crystal & space group & system & theory & result \\
\hline
Li$_{2}$Nb$_{4}$O$_{11}$ & C2/m & at 6 GPa & HSE06 & theoretical minimum vertical band gap 4.077 eV \\
Cu3GaN & Pm-3m & - & AM05 & softest optical mode frequency at q = 0 (negative if unstable) -33.88 cm⁻¹ \\